Calculated properties

monoclinic O$_{17}$P$_{6}$Sr$_{2}$ (P2$_{1}$) by r2SCAN => ΔE$_{f}$ -2.6 eV per atom